First-principles data

compound; space group; functional; conduction-band density-of-states effective mass [m₀]; effective density of states in the conduction band at 300 K [cm⁻³]; energy difference between the first and second conduction bands [eV]; effective mass of holes [m₀]; hole density-of-states effective mass [m₀]; valence band effective density of states N_v at 300 K [cm⁻³]
Sr2InAlO5; Cmc21; r2SCAN; 0.37; 5.6e+18; 1.13; 6.5; 7.8; 5.5e+20
Mg4Sb2O9; P-3c1; r2SCAN; 0.38; 5.9e+18; 0.77; 4.0; 9.6; 7.4e+20
Ag6ZnF8; R-3; r2SCAN; 0.49; 8.6e+18; 4.47; 11; 21; 2.3e+21
Al4As2O9; Pbam; r2SCAN; 0.87; 2e+19; 0.55; 4.2; 7.9; 5.5e+20
Y2Si9B36C; Cm; r2SCAN; 0.58; 1.1e+19; 0.01; 0.86; 1.6; 5.3e+19
Er(SeO3)F; P21/c; r2SCAN; 3.0; 1.3e+20; 0.00; 3.3; 8.0; 5.6e+20
C11H8Br2; P-1; r2SCAN+rVV10; 2.9; 1.2e+20; 0.17; 2.2; 2.1; 7.7e+19
LaBiSe3; P21/m; r2SCAN+rVV10; 1.1; 2.9e+19; 0.37; 1.0; 2.6; 1e+20